DFT results

trigonal NbW2AlN4 in P3m1, no. 156 by DFT-PBEsol -> lowest optical phonon at the zone centre (negative if imaginary) 32.49 cm⁻¹
rhombohedral ordered In0.2Al0.8P0.2As0.8 in R3m, no. 160 by DFT-PBEsol -> elastic constant C13 38.36 GPa, elastic constant C33 138.1 GPa, elastic constant C44 32.39 GPa, Poisson's ratio (Hill average) 0.277, Vickers hardness (empirical estimate) 5.618 GPa, longitudinal speed of sound in a polycrystal 5.530 km/s
trigonal LiScSTe in P3m1, no. 156 by DFT-PBEsol -> mean electron effective mass 1.20 m_e
tetragonal Ag2CuPSe4 in I-4, no. 82 by MACE-MPA-0 (machine-learned potential) -> volume 24.0 Å³/atom
trigonal CaMgS2O8 in P-3m1, no. 164 by MACE-MPA-0 (machine-learned potential) -> formation energy -2.21 eV/atom
orthorhombic Zr6Mn2FeRh3 in Cmmm, no. 65 by hybrid DFT (HSE06) (remark: doubtful: a missing or small moment may come from starting with too little spin, or none) -> energy of mixing from Zr2MnRh and Zr2FeRh in the P4/mmm structure 40.16 meV/atom
Cu4ZrS4 in I-42m by r²SCAN+D3(BJ) -> calculated smallest direct gap 2.019 eV
rhombohedral CdInSbSe in R3m, no. 160, on the lattice of CdInAsSe by DFT (r2SCAN) -> calculated band gap 0.20 eV
orthorhombic Ag2CdSiS4 in Pmn21, no. 31, -0.8% biaxial strain in the (010) plane by DFT-PBEsol -> volume 21.4 Å³/atom
trigonal Ca2CdO3 in P-3m1, no. 164 by mBEEF -> volume 14.0 Å³/atom
monoclinic CsGaSe2 in C2/c, no. 15 by DFT (LDA) -> calculated smallest direct gap 2.484 eV
Ru2Ge3 in P-4c2, +3% biaxial strain in the (001) plane, other dimensions held by PET-OMat-S (machine-learned potential) -> lowest optical phonon at the zone centre (negative if imaginary) -32.52 cm⁻¹